Calculated properties

According to HSE06 on r²SCAN+rVV10 geometries, La-doped antipolar orthorhombic Pbca HfO2 with 6.25% La on the cation sites and 1.56% charge-compensating O vacancies on the O sites (ε_xx = ε_yy = +1% referred to the polar phase's (001) plane, this phase's own lowest-energy orientation, one SQS realization, Hf30La2O63) (remark: not checked against measurements) has a highest filled level relative to the polar Pca21 film's (aligned at the anions) of -0.03 eV and a lowest empty level relative to the polar Pca21 film's (aligned at the anions) of 0.17 eV. At the HSE06 on r²SCAN+rVV10 geometries level, t-phase HfO2 (P42/nmc) with 6.25% Y (cation-site basis) and 1.56% compensating O vacancies (O-site basis) (ε_xx = ε_yy = +2% referred to the polar phase's (111) plane, this phase's own lowest-energy orientation, one SQS realization, Hf30Y2O63) (remark: not checked against measurements; the tetragonal cell is distorted, and is tetragonal only on average) shows a highest filled level relative to the polar Pca21 film's (aligned at the anions) of -0.04 eV and a lowest empty level relative to the polar Pca21 film's (aligned at the anions) of 0.89 eV. At the HSE06 on r²SCAN+rVV10 geometries level, HfO2:In (6.25 cat%) in the monoclinic P21/c phase with compensating V_O on 1.56% of sites (ε_xx = ε_yy = +2% referred to the polar phase's (001) plane, this phase's own lowest-energy orientation, one SQS realization, Hf30In2O63) (remark: not checked against measurements) shows a highest filled level relative to the polar Pca21 film's (aligned at the anions) of 0.10 eV and a lowest empty level relative to the polar Pca21 film's (aligned at the anions) of 0.04 eV. At the HSE06 on r²SCAN+rVV10 geometries level, polar orthorhombic ZrO2 (space group 29) with cation-site Ga at 6.25% and compensating O vacancies on 1.56% of the O sublattice (ε_xx = ε_yy = 0% referred to the polar phase's (111) plane, this phase's own lowest-energy orientation, one SQS realization, Zr30Ga2O63) (remark: not checked against measurements) shows a highest filled level relative to the polar Pca21 film's (aligned at the anions) of 0.00 eV and a lowest empty level relative to the polar Pca21 film's (aligned at the anions) of 0.00 eV.